## isolated slab with 6 metal-atom layers built from bulk P21/c HfO₂ in the (001) orientation, 1 O per face in a 26 Å² surface unit cell, each replaced with 2 Cl
one-shot HSE06 on r2SCAN+rVV10 orbitals and geometries results
remark: not checked against measurements; the k-mesh can miss a band edge
bulk-referenced electron affinity (average of the two surfaces): 3.37 eV

## (111) slab in vacuum with 5 cation layers cleaved from bulk cubic ZrO₂ (space group P-43m), at -6% biaxial strain, bare, held to its symmetry
r2SCAN+rVV10 results
remark: not checked against measurements; keeps its phase only while its symmetry is held; the k-mesh can miss a band edge
χ (bulk CBM, P⁺ surface): 3.11 eV
χ (bulk CBM, P⁻ surface): 3.29 eV

## a free-standing (111) film of 3 cation layers cut from non-polar orthorhombic (Pbcn) Hf0.5Zr0.5O2, indexed on a 4.9 × 5.7 × 5.2 Å cell, Hf and Zr in alternate planes, bare
r2SCAN+rVV10 results
remark: not checked against measurements; it may have no barrier to the lower form; only metastable; the k-mesh can miss a band edge
E_vac − E_CBM(bulk) at the surface with the higher vacuum level: 2.59 eV
χ (bulk CBM, lower-E_vac side): 2.49 eV